Simulation summary

We ran DFT-r2SCAN on hcp Sc in P63/mmc (at 4.5 GPa) and found that its basal-plane ρλ is 14.05 10⁻¹⁶ Ω m² and its ρλ along the c-axis is 4.942 10⁻¹⁶ Ω m². We ran DFT (LDA) on In in I4/mmm (under biaxial strain of +1.5% in the (001) plane, other dimensions fixed) and found that its basal-plane ρλ is 7.183 10⁻¹⁶ Ω m² and its ρλ along the c-axis is 7.667 10⁻¹⁶ Ω m². We ran DFT-PBEsol on NiAs-type ScTe in P6₃/mmc (under uniaxial strain of -1.2% in the [0001] direction) and found that its basal-plane ρλ is 23.26 10⁻¹⁶ Ω m², its ρλ along the c-axis is 12.34 10⁻¹⁶ Ω m², its strain energy is 0.627 meV per atom and its uniaxial normal stress (compression negative) is -0.634 GPa. When ZrHfCN in P4/mmm (at the lattice parameters of TiHfCN) is calculated with DFT-PBEsol, the basal-plane ρλ is 10.84 10⁻¹⁶ Ω m² and the ρλ along the c-axis is 9.765 10⁻¹⁶ Ω m². We ran BLYP on IrAg in P-6m2 and found that its basal-plane ρλ is 6.054 10⁻¹⁶ Ω m² and its ρλ along the c-axis is 17.30 10⁻¹⁶ Ω m². When ZrP₂ in P6/mmm is calculated with DFT-PBEsol, the basal-plane ρλ is 5.873 10⁻¹⁶ Ω m² and the ρλ along the c-axis is 8.888 10⁻¹⁶ Ω m². When bcc Ba (under uniaxial strain of +1.2% in the [111] direction) is calculated with DFT-PBEsol, the basal-plane ρλ is 23.66 10⁻¹⁶ Ω m², the ρλ along the c-axis is 22.77 10⁻¹⁶ Ω m², the strain energy is 0.624 meV per atom and the uniaxial normal stress (compression negative) is 0.283 GPa. We ran DFT-r2SCAN on AgCd in Pm-3m (under uniaxial strain of +1.2% in the [111] direction) and found that its basal-plane ρλ is 9.172 10⁻¹⁶ Ω m², its ρλ along the c-axis is 8.778 10⁻¹⁶ Ω m², its strain energy is 0.939 meV per atom and its uniaxial normal stress (compression negative) is 1.013 GPa.